Calculated properties

Formula	Symmetry	System	Method	Result
Nb-Rh-Pt compound NbRhPt₃	Cmcm	-	PET-OMat-S (machine-learned potential)	bulk modulus 243 GPa
Y-Pt-Au-Ga compound Y₂Pt₃AuGa₄	P4̄m2	neutral missing Pt atom (5-fold site), cell size N_atoms = 30	AM05	density of states within about 0.4 eV of the Fermi level 0.547 states/eV per atom
Ba-Sr-Ir compound Ba₈Sr₆Ir	R3̄	-	PET-OMAD-S (machine-learned potential)	volume 53.6 Å³/atom
rubidium gallium hafnium oxide (RbGaHf₂O₆)	P4/mmm	neutral Ga antisite on the Hf site, cell size N_atoms = 30	DFT-r2SCAN	net spin moment of the cell 1 μB; largest spin moment on one atom 0.302 μB